DFT results

| compound | theory | remark | 0 K thermochemical limit for the reaction [eV] |
|---|---|---|---|
| PF<sub>3</sub>⁻ formation from gaseous Ni(PF<sub>3</sub>)<sub>3</sub> by electron-induced ion-pair dissociation, leaving Ni(PF<sub>3</sub>)<sub>2</sub>⁺ | PBE0-D3(BJ)//ωB97X-D3(BJ) | not checked against measurements; the double hybrid and the other functionals disagree | 9.01 |